Calculated properties

We ran rev-vdW-DF2 on the band of the antisymmetric N-H stretch of NH2 bonded to Ge (one mode per cell) at the reacting site after the step NH3(g) → NH2* + H* (at the two atoms of one dimer (bare Ge and bare Ge)) on otherwise H-covered Si(001)-2×1 (2.4 nm² cell) (remark: the product may have lower forms) and found that its average length of the stretching bonds is 1.024 angstrom.
We ran DFT-PBEsol on the polar Pca2₁ phase of HfO2 with 12.5 cat.% Nb and N on 6.25% of anion sites (stress-free, one quasi-random Hf28Nb4O60N4 cell, uniform polarization reversal with the polar and spacer layers swapping roles) (remark: not checked against measurements) and found that its polarization reversal barrier is 97.8 meV per formula unit, its energy of the polarization-reversed state with respect to the starting state, for a fixed dopant arrangement is 40.7 meV per formula unit and its Psp (half the switching charge along c) is 56.0 μC/cm2.
We ran transition-state theory on r2SCAN+rVV10 on (diethylamino)trimethylsilane adsorbed on TiN(100) (clean surface) (1.16 nm² cell) (remark: not checked against measurements) and found that its Arrhenius activation energy Ea,des for desorption of the intact molecule, T = 250 °C is 0.91 eV, its base-10 logarithm of the Arrhenius A factor for non-dissociative desorption in s⁻¹ at 250 °C is 19.3, its log10 of the molecular desorption rate constant in s⁻¹ at 150 °C is 8.5, its log10 of the molecular desorption rate constant in s⁻¹ at 250 °C is 10.6, its log10 of the molecular desorption rate constant in s⁻¹ at 350 °C is 12.0 and its log10 of the molecular desorption rate constant in s⁻¹ at 450 °C is 12.9.
When Au1 Ca1 In1 (space group Pnma, No. 62) (r2SCAN structure, axes b < a < c) is calculated with HSE06 + Boltzmann transport with a constant relaxation time (remark: the same calculation in r2SCAN missed its lab check on Hall coefficients for a constant mean free path), the ordinary Hall effect (OHE) coefficient in a weak a-axis magnetic field at 295 K (negative for electrons) is 4.01 ×10⁻¹⁰ m³/C, the low-field ordinary Hall constant at 295 K for a field applied along the b direction (positive if hole-like) is -5.75 ×10⁻¹⁰ m³/C, the ordinary Hall resistivity per unit field ρH/B at 295 K for weak B along c (negative for electron-like conduction) is -3.53 ×10⁻¹⁰ m³/C and the direction-averaged initial slope dρ_H/dB of the ordinary Hall resistivity at 295 K (negative if electron-like) is -1.76 ×10⁻¹⁰ m³/C.
We ran B3LYP-D4/C-PCM with 12 explicit outer waters on [Co(C2H3O2)(H2O)5]2+ in water (octahedral, singlet, ligand bound by 1 carboxyl O; ligand, in any protonation state: acetate) and found that its average Co–O(carboxyl) bond length is 1.899 angstrom, its average Co–OH₂ bond length is 1.926 angstrom, its H-bond count with outer waters (solute as donor) is 9 and its number of H-bonds accepted from outer-shell waters is 2.
When a complex of N substituting for O and N substituting for O in baddeleyite-type HfO2 (charge -1, spin 1/2, on the O site with 4 Hf at a mean 2.20 Å and the O site with 4 Hf at a mean 2.20 Å, about Ci symmetry, nucleus: Hf with 6 O at 2.06 to 2.27 Å and 1 N at 2.23 Å, 2.23 Å from the atom with the most spin, mean of 2 alike) is calculated with DFT-HSE06 (remark: this charge is never the stable one; the isotropic part lacks core polarization), the isotropic hyperfine coupling constant of ¹⁷⁷Hf is 19.6 MHz and the ¹⁷⁷Hf anisotropic hyperfine parameter b (A∥ = a + 2b) is 3.39 MHz.
When the gas-phase dissociative electron attachment e⁻ + HfCl(NH2)3 → Hf(NH2)3⁻ + Cl is calculated with CCSD(T)//ωB97X-D3(BJ) (remark: not checked against measurements), the thermochemical onset at 0 K is 5.05 eV.
When SiH3SiH adsorbed on Si-terminated C49-TiSi2(021) (axes a < c < b) is calculated with optB88-vdW//rev-vdW-DF2 (remark: the same calculation in rev-vdW-DF2 missed its lab check), the E_f (vs. SiH4(g), H2(g)) is -0.70 eV.
We ran HSE06-D3(BJ) on r2SCAN+rVV10 geometries on a 4-layer stack of InSe in AbbA CaaC AccA CbbC stacking (sites lettered from the bottom, anions in capitals) (remark: not checked against measurements) and found that its electrostatic potential difference (vacuum above minus vacuum below) is 0.0 mV and its out-of-plane 2D polarisation (positive upwards) is 0.000 pC/m.
When wurtzite AlN with Zn on 12.5% of the cation sites and Si on 12.5% of the cation sites (stress-free, one quasi-random Al36Zn6Si6N48 cell) is calculated with DFT-r2SCAN (remark: the same calculation in r2SCAN+rVV10 missed its lab check), the square of the thickness-mode electromechanical coupling factor kt is 4.3 %.
We ran PBEsol ΔSCF on r2SCAN+rVV10 geometries on an O atom (in C9H21O3Ti; bonded to C and Ti; accepting an H bond from O; one of 3 alike) of the adsorbed product of the step O-H* + Ti(OiPr)4 → O-Ti(OiPr)3* + iPrOH on hydroxylated α-Al2O3(0001), with 15.3 bridging OH per nm² (coverage 0.73 per nm²) (remark: its lab check passed, but had no case like this; the product may have lower forms) and found that its EB(O 1s) (adsorbate-free surface E_vac = 0, calibrated to one experimental line) is 535.00 eV and its oxygen 1s core-electron binding energy shift (ΔCEBE) from the same level in the substrate is 0.66 eV.
We ran r2SCAN+rVV10 on a single Y adatom on suspended graphene with a Stone–Wales (55-77) defect (where it lands, in a periodic sheet of 72 atoms) (remark: the atom heals the defect) and found that its work function of the atom-bearing side is 3.20 eV.